Calculated properties

Within DFT-HSE06, the In-vacancy pair (InGa–VGa) in alpha-GaN (charge -1, spin 1, about Cs symmetry, nucleus: Ga with 4 N at 1.85 to 1.98 Å, 3.3 Å from the atom with the most spin, mean of 2 alike) (remark: the isotropic part lacks core polarization) is found to have a gallium-69 hyperfine parameter along the principal axis of weakest coupling of -6.47 MHz, a ⁶⁹Ga principal hyperfine coupling constant (second largest in magnitude) of -7.16 MHz and a gallium-69 hyperfine parameter along the principal axis of strongest coupling of -7.76 MHz.